Simulation summary

DFT (LDA) gives CuIn2PSe2(100) surface (I-4m2) (10.3 Å thick film) an electron affinity of 4.74 eV.
HSEsol gives the point defect V_{Ru}^0 (next to 8 Al) in TiRu3Al2 (P4/mmm) (supercell of 24 atoms) (remark: doubtful) a density of states within about 0.4 eV of the Fermi level of 0.366 states/eV per atom.